Simulation summary

Formula  Space group  Theory  Remark  Energy of formation [eV per atom]  experimental value
LaPd5  P6/mmm  PET-OMat-S (machine-learned potential)  -  -0.6  -
PbMnSe2  I41/amd  PBEsol  doubtful: it includes the strain energy of another functional's geometry  -0.4  -
TaNbN2  P3m1  r2SCAN  -  -1.3  -
Cs2LiOs2O6  R-3  PBE  -  -1.2  -
BiSbSe3  Immm  PBEsol  doubtful: it includes the strain energy of another functional's geometry  -0.1  -
AlScHf2O7  C2  PBEsol  -  -3.4  -
GaBNP  P-6m2  PET-OMAD-S+D3(BJ) (machine-learned potential)  -  -0.1  -
CaH2  Fm-3m  PET-MAD-S 1.6 (machine-learned potential)  -  -0.6  CaH2 (Pnma): formation enthalpy = -186.2 kJ/mol (298 K)